Calculated properties

## rhombohedral Te$_3$As$_4$ in R$\bar{3}$m
SOGGA results
remark: doubtful
density of states within about 0.4 eV of the Fermi level: 0.225 states/eV per atom